First-principles data

A F–vacancy defect pair (F<sub>i</sub>–V<sub>Si</sub>) in 4H-SiC (4H polytype, charge -1, spin 1, on the hexagonal site of Si, about Cs symmetry, nucleus: C with 4 Si at 1.87 to 1.90 Å, 2.89 Å from the atom with the most spin, mean of 2 alike) was studied in HSE06 hybrid DFT, where its ¹³C hyperfine tensor eigenvalue with the smallest absolute value equals 5.84 MHz, its intermediate-magnitude principal value of the ¹³C hyperfine tensor equals 5.88 MHz, its largest-magnitude principal value of the ¹³C hyperfine tensor equals 10.3 MHz and its core contribution to A<sub>iso</sub>(¹³C) equals -1.32 MHz.